DFT results

Calculations on gas-phase ligand exchange between WH3Br2 and AlH3 to form WH4Br and AlH2Br with ωB97X-D3(BJ) yield a W-Br distance (reacting bond in the first reactant) of 2.37 Å, a W-Br Mayer bond order (reacting bond in the first reactant) of 1.20, a Hirshfeld charge on the W in the first reactant of 0.35 e, a Al-H distance (reacting bond in the second reactant) of 1.59 Å, a Al-H Mayer bond order (reacting bond in the second reactant) of 0.95 and a Hirshfeld charge on the Al in the second reactant of 0.49 e.